First-principles data

CoAuSn6 in R-3, #148 was studied in PET-OMat-S (machine-learned potential), where its shear modulus (Hill average) equals 15.77 GPa, its Young's modulus (Hill average) equals 43.28 GPa, its elastic constant C11 equals 86.13 GPa, its elastic constant C12 equals 57.07 GPa, its elastic constant C13 equals 47.22 GPa and its elastic constant C33 equals 55.59 GPa. Within PET-OMat-S (machine-learned potential), Sc4BiTeSe2 in I-4m2, #119 is found to have a shear modulus (Hill average) of 30.80 GPa, a Young's modulus (Hill average) of 80.22 GPa, a highest zone-centre vibration of the computed cell of 236.2 cm⁻¹, an energy of mixing from Sc4BiTe3 and Sc4BiSe3 in the I4/mmm structure of 7.603 meV/atom, a Poisson's ratio (Hill average) of 0.302 and a longitudinal speed of sound in a polycrystal of 4.290 km/s. Within MEAM (force field), Ag2Cu7 in I4/mmm, #139 (remark: doubtful: it relaxed to a cell whose proportions differ from the given one's by over 8%) is found to have a shear modulus (Hill average) of 51.39 GPa, a Young's modulus (Hill average) of 136.8 GPa, an elastic constant C11 of 220.7 GPa, an elastic constant C12 of 79.87 GPa, an elastic constant C13 of 114.9 GPa and an elastic constant C33 of 159.6 GPa. Sr2UCoO6 in Fm-3m, #225 was studied in PBEsol, where its shear modulus (Hill average) equals 47.02 GPa, its Young's modulus (Hill average) equals 126.7 GPa, its elastic constant C11 equals 224.6 GPa, its elastic constant C12 equals 95.88 GPa, its elastic constant C44 equals 38.04 GPa and its highest zone-centre vibration of the computed cell equals 724.5 cm⁻¹. Within PET-OMat-S (machine-learned potential), Ta3TiCu6Ga2 in Cm is found to have a shear modulus (Hill average) of 54.33 GPa, a Young's modulus (Hill average) of 144.0 GPa, a highest zone-centre vibration of the computed cell of 255.2 cm⁻¹, an energy of mixing from Ti2Cu3Ga and Ta2Cu3Ga in the Cmmm structure of 6.099 meV/atom, a Poisson's ratio (Hill average) of 0.325 and a longitudinal speed of sound in a polycrystal of 4.460 km/s. Within PET-OMat-S (machine-learned potential), Mg2RhAl3 in R-3m, #166 is found to have a shear modulus (Hill average) of 54.74 GPa, a Young's modulus (Hill average) of 137.9 GPa, an elastic constant C11 of 155.4 GPa, an elastic constant C12 of 58.08 GPa, an elastic constant C13 of 55.89 GPa and an elastic constant C33 of 218.9 GPa. Within r2SCAN, ordered Ga2Se0.5S1.5Te in Cm, #8 is found to have a shear modulus (Hill average) of 21.15 GPa, a Young's modulus (Hill average) of 51.22 GPa, an energy of mixing from Ga2Se2Te and Ga2S2Te in the I41md structure of 0.852 meV/atom, a Poisson's ratio (Hill average) of 0.211, a longitudinal speed of sound in a polycrystal of 3.622 km/s and a transverse speed of sound in a polycrystal of 2.192 km/s. BaScCuTe2Se in Cmc21, #36 was studied in MACE-MPA-0 (machine-learned potential), where its shear modulus (Hill average) equals 21.35 GPa, its Young's modulus (Hill average) equals 54.11 GPa, its highest zone-centre vibration of the computed cell equals 208.7 cm⁻¹, its energy of mixing from BaScCuTe3 and BaScCuSe3 in the Cmcm structure equals 11.64 meV/atom, its Poisson's ratio (Hill average) equals 0.267 and its longitudinal speed of sound in a polycrystal equals 3.451 km/s. V3GaC in Cmcm was studied in MACE-MPA-0 (machine-learned potential), where its shear modulus (Hill average) equals 83.48 GPa, its Young's modulus (Hill average) equals 216.1 GPa, its Poisson's ratio (Hill average) equals 0.294, its longitudinal speed of sound in a polycrystal equals 6.617 km/s, its transverse speed of sound in a polycrystal equals 3.572 km/s and its elastic Debye temperature equals 519.8 K. Within PET-OMAD-S (machine-learned potential), ordered AgAl0.5Ga0.5S0.5Te1.5 in P1, #1 is found to have a shear modulus (Hill average) of 17.75 GPa, a Young's modulus (Hill average) of 47.46 GPa, a highest zone-centre vibration of the computed cell of 388.6 cm⁻¹, an energy of mixing from Ag2Ga2STe3 and Ag2Al2STe3 in the C2 structure of 0.607 meV/atom, a Poisson's ratio (Hill average) of 0.337 and a longitudinal speed of sound in a polycrystal of 3.620 km/s. Within PET-OMAD-S (machine-learned potential), Cu6BiAsTe8 in Amm2, #38 is found to have a shear modulus (Hill average) of 12.96 GPa, a Young's modulus (Hill average) of 36.07 GPa, a highest zone-centre vibration of the computed cell of 201.2 cm⁻¹, an energy of mixing from Cu3AsTe4 and Cu3BiTe4 in the I-42m structure of 5.549 meV/atom, a Poisson's ratio (Hill average) of 0.391 and a longitudinal speed of sound in a polycrystal of 3.349 km/s. Within PET-MAD-S 1.6+D3(BJ) (machine-learned potential), Cu2HfSSe2 in C2/m, #12 is found to have a shear modulus (Hill average) of 27.68 GPa, a Young's modulus (Hill average) of 71.98 GPa, a Poisson's ratio (Hill average) of 0.300, a longitudinal speed of sound in a polycrystal of 3.730 km/s, a transverse speed of sound in a polycrystal of 1.993 km/s and an elastic Debye temperature of 245.5 K.